Al2GeTe (101) (space group I-42d, no. 122), terminated by a half-occupied layer of Al, with Te beneath, from the bulk band edges
functional: HSE06
electron affinity: 3.5 eV